Calculated properties

At the HSE06 ΔSCF on r2SCAN+rVV10 geometries level, an N atom (bonded to 2 C and Ta; accepting an H bond from O; one of 2 alike) of intact adsorbed Ta(NMe2)5 on am-InGaZnO4 with a surface OH concentration of 6.9 per nm² (coverage 0.86 per nm²) (remark: not checked against measurements; one small patch, and a learned potential made the glass; the surface is metastable, as it has a lower form; at best metastable, as a reacted form is lower) shows a core-level N 1s binding-energy shift (relative to N bonded to 2 C and Ta in gaseous Ta(NMe2)5, 1.45, 1.45 and 2.04 Å from its heavy neighbours) of 0.05 eV.